β-gallium sesquioxide, Se atom occupying an O lattice site (SeO), charge +3, spin 1/2, on the O site with 3 Ga at a mean 1.91 Å, about C1 symmetry, nucleus: Se with 1 O at 1.78 Å and 3 Ga at 2.51 to 2.89 Å, part of the defect and with the most spin
functional: r2SCAN on HSE06 geometries
remark: this charge is never the stable one
net spin on the atom (in its Voronoi cell): 0.543 electrons

CdTe (F-43m), in biaxial tension in (100), equal strains in the plane, free along its normal
functional: DFT (r2SCAN)
distance between the Cd-Te neighbours that the load stretches most (at 10% biaxial strain): 2.903 Å
distance between the Cd-Te neighbours that the load stretches most (at 12% biaxial strain): 2.918 Å
distance between the Cd-Te neighbours that the load stretches most (at 14% biaxial strain): 2.936 Å
distance between the Cd-Te neighbours that the load stretches most (at 16% biaxial strain): 2.957 Å
distance between the Cd-Te neighbours that the load stretches most (at 18% biaxial strain): 2.982 Å